formula, case, functional, remark, result
borophosphosilicate glass with three B and two P to 14 Si (modelled as Si28B6P4O75), "reaction Si-O + NH3 → Si-NH2 + H-O of one molecule with one Si-O bond, at one 1.61 Å bond picked as typical, with the attacked Si bonded to 4 O, and the leaving O to 2 Si at an angle of 139° to the bond", PBE0-D3(BJ) on r2SCAN+rVV10 geometries, "barely checked against measurements; the glass is a bond-switching model; probably about 0.2 eV too low, to judge by coupled cluster on molecules; a higher saddle may lie on the way", transition-state energy (relative to the free gas and the empty glass) 1.66 eV; activation barrier (from the molecule's lowest state beside the bond) 2.10 eV
amorphous HfO2 with 6.7 OH/nm², "reaction O-[C3H9Si]* + HfI4 → O-HfI3* + [C3H9Si]I at a full inhibitor layer of (dimethylamino)trimethylsilane (bound by SiMe3(NMe2) + H* → SiC3H9* + C2H7N; 2.5 per nm²), less one molecule per cell,, surface cell area 1.19 nm²", rev-vdW-DF2//r2SCAN+rVV10, not checked against measurements; one patch of a glass that a learned potential made, transition-state energy (relative to the separated reactants) 0.29 eV; activation barrier (from the adsorbed state) 1.24 eV; reaction energy (from the separated reactants to the adsorbed products) -0.75 eV; reaction energy (from the separated reactants to the separated products) -0.44 eV
low-density amorphous form of SiO2, "reaction Si-O + HF → Si-F + H-O of one molecule with one Si-O bond, one typical bond, r = 1.61 Å, θ(Si–O–Si) = 146°, nearest neighbors of attacked Si: 4 O, of leaving O: 2 Si", r2SCAN on r2SCAN+rVV10 geometries, "barely checked against measurements; the glass is a bond-switching model; probably about 0.2 eV too low, to judge by coupled cluster on molecules; the attacked bond doesn't fully break", transition-state energy (relative to the free gas and the empty glass) 1.05 eV; activation barrier (from the molecule's lowest state beside the bond) 1.31 eV
bare (110) face of tungsten, "reaction Mo(MeCp)(CO)2(NO) → O* + C8H7MoNO2* (Mo(MeCp)(CO)2(NO) = dicarbonyl(methylcyclopentadienyl)(nitrosyl)molybdenum) at a full inhibitor layer of acetylacetone (enol) (bound by Hacac → C5H7O2* + ½ H2; 2.7 per nm²), less one molecule per cell,, surface cell area 1.48 nm²", optB88-vdW//r2SCAN+rVV10, "not checked against measurements; from a constrained structure, not a true saddle", transition-state energy (relative to the separated reactants) -5.90 eV
bare (111) face of copper, "reaction Hf(NMe2)4 → Hf(NMe2)3* + NMe2* (Hf(NMe2)4 = tetrakis(dimethylamido)hafnium) at a full inhibitor layer of pivalic acid (bound by tBuCOOH → C5H9O2* + ½ H2; 3.4 per nm²), surface cell area 1.48 nm²", rev-vdW-DF2//r2SCAN+rVV10, "not checked against measurements; a higher saddle may lie on the way; an unconfirmed saddle; the inhibitors move aside, over an unknown barrier", transition-state energy (relative to the separated reactants) 2.27 eV; activation barrier (from the adsorbed state) 2.79 eV
amorphous Si3N4 with 4.3 NH2 and 4.3 NH per nm², "reaction Ru(tmm)(CO)3 → Ru(tmm)(CO)2* + CO (Ru(tmm)(CO)3 = tricarbonyl(trimethylenemethane)ruthenium) at a full inhibitor layer of hexafluoroacetylacetone (enol) (bound by Hhfac + NH2* → C5HO2F6* + NH3; 1.7 per nm²), 1.16 nm² cell", optB88-vdW//r2SCAN+rVV10, not checked against measurements; an unconfirmed saddle; its edge-sharing tetrahedra may be unusually reactive; one patch of a glass that a learned potential made; the slab has a lower form, "transition-state energy (relative to the separated reactants) 1.73 eV; activation barrier (from the adsorbed state) 2.42 eV; shift of the transition-state energy by the inhibitor (inhibited less uninhibited surface, each at its best site) 1.02 eV"
bare Mo(110), "reaction [C4H9S]* + Mo(C6H6)2 → [C4H9S]Mo(C6H6)* + C6H6 at a full inhibitor layer of butanethiol (bound by BuSH → C4H9S* + ½ H2; 5.9 per nm²), 1.54 nm² cell", rev-vdW-DF2//r2SCAN+rVV10, "not checked against measurements; a structure isn't fully relaxed; from a constrained structure, not a true saddle", transition-state energy (relative to the separated reactants) 6.77 eV; activation barrier (from the adsorbed state) 7.02 eV
bare (0001) face of ruthenium, "reaction RuO4 → RuO3* + O* at a full inhibitor layer of trimethylamine (bound by NMe3 → C3H8N* + ½ H2; 3.2 per nm²), surface cell area 1.57 nm²", rev-vdW-DF2//r2SCAN+rVV10, "not checked against measurements; from a constrained structure, not a true saddle", "transition-state energy (relative to the separated reactants) -3.77 eV; shift of the transition-state energy by the inhibitor (inhibited less uninhibited surface, each at its best site) 0.77 eV"
amorphous Al2O3 with 7.2 OH/nm², "reaction O-H* + MoCp2H2 → O-MoH2(C5H5)* + CpH (MoCp2H2 = bis(cyclopentadienyl)dihydridomolybdenum) at a full inhibitor layer of aniline (bound by aniline + OH* → C6H6N* + H2O; 4.5 per nm²), less one molecule per cell,, surface cell area 1.11 nm²", optB88-vdW//r2SCAN+rVV10, "not checked against measurements; from a constrained structure, not a true saddle; one patch of a glass that a learned potential made; the slab has a lower form", "transition-state energy (relative to the separated reactants) 5.25 eV; activation barrier (from the adsorbed state) 6.07 eV; shift of the transition-state energy by the inhibitor (inhibited less uninhibited surface, each at its best site) 4.93 eV"
clean TiN(100) surface, "reaction Mo(cht)(CO)3 → Mo(cht)(CO)2* + CO* (Mo(cht)(CO)3 = tricarbonyl(cycloheptatriene)molybdenum) at a full inhibitor layer of acetic acid (bound by AcOH → C2H3O2* + ½ H2; 5.6 per nm²), less one molecule per cell,, surface cell area 1.78 nm²", rev-vdW-DF2//r2SCAN+rVV10, "not checked against measurements; a higher saddle may lie on the way; from a constrained structure, not a true saddle; its electronic state is in doubt", "transition-state energy (relative to the separated reactants) 0.17 eV; activation barrier (from the adsorbed state) 1.03 eV; shift of the transition-state energy by the inhibitor (inhibited less uninhibited surface, each at its best site) 0.75 eV"
hydrogenated amorphous silicon carbide (SiC:H) with 42% H (modelled as Si40C44H60), "reaction Si-H + H2O → Si-OH + H2 of one molecule with one Si-H bond, lowest found in a search over such bonds", rev-vdW-DF2 on r2SCAN+rVV10 geometries, "barely checked against measurements; the glass is a bond-switching model; probably about 0.2 eV too low, to judge by coupled cluster on molecules", transition-state energy (relative to the free gas and the empty glass) 1.19 eV
glassy HfSiO4, "reaction Si-O + H2 → Si-H + H-O of one molecule with one Si-O bond, one typical bond, r = 1.62 Å, θ(Si–O–Si) = 133°, nearest neighbors of attacked Si: 4 O, of leaving O: 2 Si", r2SCAN on r2SCAN+rVV10 geometries, "barely checked against measurements; a learned potential made the glass; probably about 0.2 eV too low, to judge by coupled cluster on molecules; the search is unsure in glasses with a metal", transition-state energy (relative to the free gas and the empty glass) 2.68 eV; activation barrier (from the molecule's lowest state beside the bond) 2.65 eV
bare (111) face of platinum, "reaction Hf(NMe2)4 → C8H23HfN4* + H* (by C-H scission; Hf(NMe2)4 = tetrakis(dimethylamido)hafnium) at a full inhibitor layer of bis(dimethylamino)dimethylsilane (bound by SiMe2(NMe2)2 → SiC6H17N2* + ½ H2; 1.2 per nm²), surface cell area 1.67 nm²", rev-vdW-DF2//r2SCAN+rVV10, not checked against measurements; an unconfirmed saddle; other bonds change too, "transition-state energy (relative to the separated reactants) -0.36 eV; activation barrier (from the adsorbed state) 0.61 eV; shift of the transition-state energy by the inhibitor (inhibited less uninhibited surface, each at its best site) 2.41 eV"
"amorphous SiOCN (hydrogen content 11 at.%, cell composition Si40O40N18C10H14)", "reaction Si-C + H2O → Si-OH + H-C of one molecule with one Si-C bond, one site picked for a low-lying TS, d(Si–C) = 1.98 Å, attacked Si bound to 3 O + 1 C, leaving C to 2 H + 2 Si, ∠Si–C–X = 101°, 102°, 140°", r2SCAN+rVV10, "barely checked against measurements; the glass is a bond-switching model; probably about 0.2 eV too low, to judge by coupled cluster on molecules", transition-state energy (relative to the free gas and the empty glass) 0.63 eV; activation barrier (from the molecule's lowest state beside the bond) 0.53 eV
amorphous Ta2O5 with 4.7 OH/nm², "reaction [C4H9O3P]H* + Hf(NMe2)4 → [C4H9O3P]Hf(NMe2)3* + HNMe2 (Hf(NMe2)4 = tetrakis(dimethylamido)hafnium) at a full inhibitor layer of butylphosphonic acid (bound by BuPO3H2 + OH* → PC4H10O3* + H2O; 4.7 per nm²), less one molecule per cell,, surface cell area 1.27 nm²", rev-vdW-DF2//r2SCAN+rVV10, not checked against measurements; one patch of a glass that a learned potential made; the reference layer relaxed to a lower form; the slab has a lower form, transition-state energy (relative to the separated reactants) -0.71 eV; activation barrier (from the adsorbed state) 0.01 eV; reaction energy (from the separated reactants to the adsorbed products) -1.51 eV; reaction energy (from the separated reactants to the separated products) -1.14 eV
OSG network (SiCOH) of composition Si27C18O45H54 with 1.5 silicon atoms per CH3 group, "reaction Si-CH3 + H2 → Si-H + CH4 of one molecule with one Si-CH3 bond, one typical bond, r = 1.83 Å, θ(Si–C–X) = 109°/111°/112°, nearest neighbors of attacked Si: 3 O and 1 C, of leaving C: 3 H and 1 Si", r2SCAN+rVV10, "barely checked against measurements; the glass is a bond-switching model; other bonds change too; probably about 0.2 eV too low, to judge by coupled cluster on molecules", transition-state energy (relative to the free gas and the empty glass) 2.97 eV; activation barrier (from the molecule's lowest state beside the bond) 3.01 eV